Calculated properties

r2SCAN meta-GGA predicts that triclinic NiSb4Sr3Zn2 [P-1, No. 2] has an E_hull (compound itself excluded from the hull) of 53 meV atom⁻¹, a cohesive energy of 3.09 eV atom⁻¹ and an electronic density of states at the Fermi level N(E_F) of 0.18 per eV per atom. r2SCAN meta-GGA gives monoclinic HfMo2O5 [C2/c, No. 15] (remark: the magnetic order is undecided) a largest local moment of 0.74 μ_B.